DFT results

1. reaction Rh(acac)(cod)* → Rh(acac)* + cod* on Rh(111) precovered with 3.8 NH per nm², 1.57 nm² cell, acac: acetylacetonate, cod: 1,5-cyclooctadiene: RPBE//rev-vdW-DF2 (remark: the clean surface's value is doubtful; DFT didn't follow the whole path) energy of the transition state less that on the clean surface, both relative to the gas 1.03 eV
2. charge-compensated Y/Ti co-doped polar orthorhombic ZrO$_{2}$ (Pca2_1) with Y on 6.25% and Ti on 3.12% of cation sites and vacancies on 1.56% of O sites, 0 GPa, one Zr$_{29}$Y$_{2}$TiO$_{63}$ quasirandom supercell, lowest of the unconstrained ferroelectric switching paths found, 32 formula units: HSE06 on r2SCAN+rVV10 geometries calculated band gap (at the transition state) 4.65 eV
3. gas-phase EI fragmentation pathway ZrCl$_{4}$(AsH$_{3}$) + e⁻ → [ZrCl$_{4}$]⁺ + AsH$_{3}$ + 2e⁻: ωB97M-V//ωB97X-D3(BJ) (remark: not checked against measurements) thermochemical threshold energy at 0 K 11.58 eV
4. (Al, Li) co-doped rutile TiO$_{2}$ (1 Ti-site Al and 1 interstitial Li in 8 f.u.), most favorable arrangement found, P1 symmetry, no external stress: r2SCAN+rVV10 (remark: not checked against measurements) effective coordination number of Al 5.7, largest displacement of Al from its ideal site 0.14 Å, largest displacement of O from its ideal site 0.15 Å, mean bond length of Li 1.906 Å, shortest bond of Li 1.813 Å, effective coordination number of Li 4.7
5. titanium mononitride (Fm$\bar{3}$m, No. 225), palladium interstitial: RPBE on r2SCAN geometries (remark: not checked against measurements) solution energy (against bulk Pd) 9.58 eV
6. non-crystalline SiOCN with 11 atom % H (represented by Si$_{40}$O$_{40}$N$_{18}$C$_{10}$H$_{14}$), reaction Si-O + HF → Si-F + H-O of one molecule with one Si-O bond, attack on one representative Si center with 2 O, 1 N and 1 C neighbors, breaking its 1.63 Å bond to the O that bridges 2 Si at 126°: rev-vdW-DF2 on r2SCAN+rVV10 geometries (remark: barely checked against measurements; the glass is a bond-switching model; probably about 0.2 eV too low, to judge by coupled cluster on molecules; the attacked bond doesn't fully break) transition-state energy (relative to the free gas and the empty glass) 1.18 eV, activation barrier (from the molecule's lowest state beside the bond) 1.90 eV
7. a-SiO$_{2}$ with a surface OH coverage of 4.1 per nm², reaction O-H* + HfCpCl3 → O-Hf(C5H5)Cl2* + HCl (HfCpCl3 = trichloro(cyclopentadienyl)hafnium) at a full inhibitor layer of acetic acid (bound by AcOH + OH* → C2H3O2* + H2O; 3.4 per nm²), 10 Pa gas pressure, 1.45 nm² cell: transition-state theory on rev-vdW-DF2//r2SCAN+rVV10 (remark: not checked against measurements; an unconfirmed saddle; one patch of a glass that a learned potential made; the slab has a lower form; with estimated vibrations) log10 of the rate constant of the reaction from the adsorbed state in s⁻¹ (250 °C) -1.8
8. amorphous In-Ga oxide (In:Ga = 2:1), O atom (bonded to 4 In; 3.78 Å from the defect) at interstitial H (charge -1; as H on metal; nearest metals In at 1.9 Å, In at 1.9 Å, In at 2.8 Å, In at 3.0 Å and In at 3.3 Å): r2SCAN meta-GGA (remark: such values missed their lab check; a learned potential made the glass; usually not the lowest form at this charge; includes a lasting rearrangement of the glass) quadrupole coupling C_Q of ¹⁷O -2.33 MHz, field-gradient asymmetry η 0.85
9. gas-phase dissociation SiH2(nPr) → SiH2 + nPr: r2SCAN-D4//ωB97X-D3(BJ) (remark: not checked against measurements) bond dissociation energy at 0 K 2.74 eV
10. bare C54-TiSi2(001), Hf(NO3)4 adsorbed, 1.57 nm² cell, gas at 10 Pa: transition-state theory on r2SCAN+rVV10 (remark: not checked against measurements; a lower, reacted state exists; a structure isn't fully relaxed; includes a rearrangement of the surface; the slab has a lower form) log10 of the equilibrium fractional coverage by the intact molecule, ignoring reactions (250 °C) 0.0
11. two-atom system of uncharged C and Cr in free space, lowest state found, E(AB) − E(A) − E(B): scalar-relativistic CCSD(T) (remark: not checked against measurements) interaction energy (0.1 Å apart) 10412.2 eV, interaction energy (0.125 Å apart) 7286.8 eV, interaction energy (0.15 Å apart) 5343.8 eV, interaction energy (0.2 Å apart) 3101.2 eV, interaction energy (0.25 Å apart) 1922.6 eV, interaction energy (0.3 Å apart) 1261.2 eV
12. intralayer Te interstitial in free-standing monolayer GaTe: dielectric-dependent range-separated hybrid r2SCAN (remark: the same atoms are lower as another defect; such values missed their lab check) transition level above valence band (+1/0) 0.29 eV, transition level below conduction band (+1/0) 2.54 eV, transition level relative to the vacuum level (+1/0) -5.80 eV, transition level above valence band (0/-2) 2.57 eV, transition level below conduction band (0/-2) 0.26 eV, transition level relative to the vacuum level (0/-2) -3.52 eV
13. clean (0001) facet of Ru, RuO4 adsorbed on a full inhibitor layer of hexafluoroacetylacetone (enol) (bound by Hhfac → C5HO2F6* + ½ H2; 2.5 per nm²), less one molecule per cell,, 10 Pa gas pressure, 1.57 nm² cell: transition-state theory on rev-vdW-DF2//r2SCAN+rVV10 (remark: not checked against measurements; with estimated vibrations) log10 of the equilibrium fractional coverage by the intact molecule, ignoring reactions (250 °C) 0.0
14. the gas-phase protolysis MoCl5 + (CH3)2NNH2 → Mo(CH3N(CH3)NH)Cl4 + HCl: transition-state theory with Eckart tunneling on PW6B95-D3(BJ)//ωB97X-D3(BJ) (remark: the same calculation in ωB97M-V missed its lab check on rates; overstated, as the saddle lies below the reactants) log10 of the rate constant in cm³ molecule⁻¹ s⁻¹ (100 °C, high-pressure limit) -10.4, log10 of the rate constant in cm³ molecule⁻¹ s⁻¹ (200 °C, high-pressure limit) -11.6, log10 of the rate constant in cm³ molecule⁻¹ s⁻¹ (300 °C, high-pressure limit) -12.3, log10 of the rate constant in cm³ molecule⁻¹ s⁻¹ (400 °C, high-pressure limit) -12.7
15. gas-phase reaction ZnCpCl → ZnCp + Cl: a collision-limit estimate on ωB97M(2)//PBE0-D3(BJ) (remark: not checked against measurements) log10 of an upper bound on the high-pressure rate constant in s⁻¹ (200 °C) -29.8, log10 of an upper bound on the high-pressure rate constant in s⁻¹ (300 °C) -21.6, log10 of an upper bound on the high-pressure rate constant in s⁻¹ (400 °C) -15.9
16. wurtzite ZnO with 33.3% Mg on the cation sublattice, (0001) layer biaxially strained by 0%, one Zn$_{32}$Mg$_{16}$O$_{48}$ quasirandom cell, no configurational averaging: DFT-LDA (remark: the same calculation in HSE06 missed its lab check) calculated band gap (counting any defect levels) 1.59 eV
17. parallel bilayer of BN in Ab Ab stacking, ε$_{xx}$ = ε$_{yy}$ = +4%, atomic planes listed from the bottom, A/B/C for anions and a/b/c for cations: rev-vdW-DF2 (remark: not checked against measurements; sensitive to the choice of valence shells) energy relative to Ab Bc stacking 30.14 meV per unit cell, interlayer spacing between the facing atomic planes 3.604 Å
18. Ti$_{3}$AlC–monoclinic HfO$_{2}$–Ti$_{3}$AlC junction with all three layers (001)-oriented, O atom (bonded to 3 Hf at 2.04 to 2.24 Å; 4.7 Å into the monoclinic HfO2(001) from the electrode's outer plane) in a stack: LAK ΔSCF on r2SCAN geometries (remark: atoms' shifts narrowly missed their lab check; one small model of the interface; the stack's own moments are left out; the shift's zero is unsure by a few tenths of an eV) core-level O 1s binding-energy shift (relative to the mean line 3 to 5.5 Å from the metal in the monoclinic HfO2(001)) -0.14 eV
19. gaseous IrH, name: iridium monohydride: ωB97X-D3(BJ) zero-point energy 0.143 eV, harmonic wavenumber 2309 cm-1
20. gaseous RuCl2Br, name: bromodichlororuthenium: B2GP-PLYP-D3(BJ)//ωB97X-D3(BJ) (remark: not checked against measurements; a ground state's spin is unsure) adiabatic ionization energy 9.13 eV
21. pristine (0001) facet of α-phase Al$_{2}$O$_{3}$, surface Al atom (bonded to 3 O, and to O of the adsorbate; 0.5 Å above the adsorbate-free surface's top heavy atom) beside reacted acetylacetone (enol) (split into C5H7O2 (on Al) and H (on O)), surface concentration Γ = 0.73 nm⁻²: PBEsol ΔSCF on r2SCAN+rVV10 geometries (remark: other products may be lower) core-level Al 2p3/2 binding-energy shift (relative to the substrate's own line) 0.57 eV
22. O-substituted zinc blende Al$_{0.75}$Sc$_{0.25}$N, 6.25% on anion sites, with 2.08% of cation sites vacant to compensate, relaxed lattice parameters and positions (zero stress), one Al$_{35}$Sc$_{12}$N$_{45}$O$_{3}$ SQS, no configurational averaging: GGA-PBEsol (remark: not checked against measurements) lattice constant a 4.493 Å
23. gaseous ScH3⁺, doublet, rearranged, cation of: scandium trihydride: ωB97X-D3(BJ) harmonic wavenumber (mode 1 of 6 in ascending order) 225 cm-1, harmonic wavenumber (mode 2 of 6 in ascending order) 345 cm-1, harmonic wavenumber (mode 3 of 6 in ascending order) 531 cm-1, harmonic wavenumber (mode 4 of 6 in ascending order) 892 cm-1, harmonic wavenumber (mode 5 of 6 in ascending order) 1696 cm-1, harmonic wavenumber (mode 6 of 6 in ascending order) 4105 cm-1
24. gas-phase dissociative ionization e⁻ + MoCpH(CO) → MoCpH + CO⁺ + 2 e⁻: B2GP-PLYP-D3(BJ)//ωB97X-D3(BJ) (remark: not checked against measurements; a ground state's spin is unsure) thermochemical threshold energy at 0 K 16.06 eV